Computed values

Within r2SCAN+rVV10, adsorbed NH₃ on Si(110):H with every surface Si site bearing one H (coverage 0.80 per nm², intact) is found to have a shortest nonbonded distance from adsorbate N to surface Si of 3.38 Å and a largest change in N-H bond length on adsorption of 0.001 Å.
NF₃ on hydroxylated α-cristobalite SiO₂(101) with 4.9 Q3 silanols per nm² (coverage 0.61 per nm², intact) was studied in r2SCAN+rVV10, where its shortest nonbonded distance from adsorbate N to surface Si equals 3.38 Å and its largest change in F-N bond length on adsorption equals 0.010 Å.